Computed values

C_Si defect near the polar-face SiO2/4H-SiC interface, interface 2, 4H-SiC (000-1) (C face)/amorphous SiO2, d = 1.3 Å into the SiO2, site bonded to 4 O atoms
functional: HISS
remark: one site in one model; a metastable level in HSE06; involves a charge that breaks a bond of the interface's own; the same calculation in HSE06 missed its lab check
defect level (0/-1) above E_V of 4H-SiC: 2.95 eV